Computed values

formula, space group, functional, static dielectric constant
Ba5SrTe2Se4, C2/m, PBEsol, 13.4
ordered Sr0.75Ba0.25S, P4/mmm, PBEsol, 12.9